DFT results

According to PET-OMAD-S (machine-learned potential), trigonal In₆N₃PAs₂ in P31m, trigonal has an enthalpy of formation of 0.10 eV atom⁻¹.

At the DFT-LDA level, rhombohedral Ga₂AuLa in R3̄m, rhombohedral shows a DOS within ~0.2 eV of EF of 0.489 states/eV per atom and a mean Fermi speed of 5.449 10⁵ m/s.

According to BEEF-vdW, rhombohedral PdIn₂Au₂Sb in R3m, rhombohedral (remark: doubtful: it includes the strain energy of another functional's geometry) has an enthalpy of formation of -0.09 eV atom⁻¹.

At the DFT (PBEsol) level, MoAl4 in R-3m shows a minimum optical phonon frequency ω_min at the Γ point (imaginary modes negative) of 78.96 cm-1.

According to r2SCAN+rVV10, hexagonal ZnNb₂C in P6₃/mmc, hexagonal has an enthalpy of formation of -0.46 eV atom⁻¹.

According to MS-PBEl, tetragonal Al₂Zn₂Sr in I4/mmm, tetragonal (constrained to the LaZn₂Al₂ lattice) has a computed VBM–CBM gap of 0.00 eV.

According to MACE-MPA-0 (machine-learned potential), Ba2CdBiAs in Cmc21 has a mean atomic volume of 37.2 Å3/atom.

According to PET-OMat-S (machine-learned potential), tetragonal Sn₂YLi in I4/mmm, tetragonal has an elastic stiffness coefficient c44 of 8.18 GPa, a Poisson's ratio (Voigt–Reuss–Hill average) of 0.343, a polycrystalline P-wave velocity of 3.563 km/s, a polycrystalline shear wave velocity of 1.744 km/s and a Debye temperature ΘD from the average sound velocity of 202.1 K.